DFT results

Within r²SCAN+rVV10//rev-vdW-DF2, the reaction CO* → C* + O* on Al-terminated γ-TiAl(110) (remark: not checked against measurements; the slab's lower magnetic state isn't used) is found to have a reaction energy for separately adsorbed reactants and products of -2.12 eV.

Within HSE06-D3(BJ)//r²SCAN+rVV10, the reaction [C6H5O3P]H* + MoCl5 → [C6H5O3P]MoCl4* + HCl at a full inhibitor layer of phenylphosphonic acid (bound by PhPO3H2 + OH* → PC6H6O3* + H2O; 3.4 per nm²) on non-crystalline SiO2 with 4.1 surface OH groups per square nanometer (surface cell area 1.45 nm²) (remark: not checked against measurements; a chelated product may be lower; one patch of a glass that a learned potential made; the slab has a lower form) is found to have a reaction energy between isolated reactants and isolated products of 0.75 eV.

the reaction CHOH* → HCO* + H* on Mo(110) was studied in optB88-vdW//rev-vdW-DF2 (remark: not checked against measurements), where its reaction energy for separately adsorbed reactants and products equals -1.51 eV.

the elementary step AlHBr2* + * → AlBr2* + H* on Al3Ta(110) with Al termination was studied in r²SCAN+rVV10//rev-vdW-DF2 (remark: this method puts whole depositions too far uphill), where its reaction energy for separately adsorbed reactants and products equals 0.76 eV.

The reaction Hf-O + HBr → Hf-Br + H-O of one molecule with one Hf-O bond in a-HfO2 (one scissile bond of 2.17 Å picked for a low-energy TS, attacked Hf centre bearing 7 O, departing O bearing 4 Hf at 101°, 106° and 130° to the scissile bond) was studied in PBE0-D3(BJ) on r²SCAN+rVV10 geometries (remark: the same calculation in r2SCAN+rVV10 missed its lab check on reaction energies; a learned potential made the glass; other bonds change too; the search is unsure in glasses with a metal; the molecule splits at another bond first; the attacked bond doesn't fully break), where its product-state energy with the free molecule plus empty glass as the zero of energy (negative = more stable) equals 0.91 eV.

the reaction SiI* → I* + Si* on Si-terminated CoSi2(111) was studied in rev-vdW-DF2 (remark: not checked against measurements), where its reaction energy for separately adsorbed reactants and products equals -0.13 eV.

Within rev-vdW-DF2, RhCl(CO)2* + H* → Rh(CO)2* + HCl* on Rh(111) (remark: this method puts whole depositions too far uphill) is found to have a reaction energy for separately adsorbed reactants and products of 1.27 eV.

SiHF2(ads) → SiF2(ads) + H(ads) on the Ru(0001) surface was studied in optB88-vdW//rev-vdW-DF2 (remark: not checked against measurements), where its reaction energy for separately adsorbed reactants and products equals -0.06 eV.

The reaction H* + H* → H2(g) (recombinative desorption) at neighbouring atoms of two dimers in one row (Si-H and Si-H) on otherwise clean Si(001)-2x1 strained in plane by +1.5% (2.44 nm² supercell) was studied in HSE06-D3(BJ)//r²SCAN+rVV10 (remark: not checked against measurements; a bare dimer is flat rather than buckled in some state; on this stretched face a flat dimer may be lower), where its E_rxn to fully separated products equals 1.93 eV, its ΔE_rxn (adsorbed products, before desorption) equals 2.05 eV and its product desorption energy equals -0.12 eV.

cyclo[C(CHC)CHCHCHCH]* → CHCHCHCHCCHC* on Ir(111) was studied in RPBE//rev-vdW-DF2 (remark: not checked against measurements), where its reaction energy for separately adsorbed reactants and products equals 0.06 eV.

Within RPBE//rev-vdW-DF2, the reaction of adsorbed Ti(CH3)2 with adsorbed H to form adsorbed Ti(CH3) and adsorbed CH4 on the Al-terminated (110) facet of Al3Ti (remark: this method puts whole depositions too far uphill) is found to have a reaction energy for separately adsorbed reactants and products of -0.22 eV.

The etch step (*Ge)2SiF2 + H(g) → (*Ge)SiHF2 + *Ge• (H• breaking the Si-Ge back bond, from the Si side; once the site has reacted with 1 F2) on Si0.5Ge0.5(100) (2×1) reconstruction with one F on each atom of the dimers (four-coordinate silicon site, initial bond distances 1.58 and 1.59 Å to fluorine, 2.37 and 2.37 Å to germanium, 1.22 nm² cell) was studied in HSE06-D3(BJ)//r²SCAN+rVV10 (remark: not checked against measurements; its electronic state is in doubt; one random arrangement of the alloy), where its ΔE from the separated reactants to the product equals -1.37 eV and its reaction energy from the separated reactants to the product, at the best site found equals -1.44 eV.